Ru substituting for Si at the (211) twin boundary in C11b WSi₂, segregation site: most open Si, boundary area per solute atom = 0.85 nm²
functional: r²SCAN
remark: not checked against measurements
segregation energy from a substitutional site in bulk WSi2 (negative if bound): -2.31 eV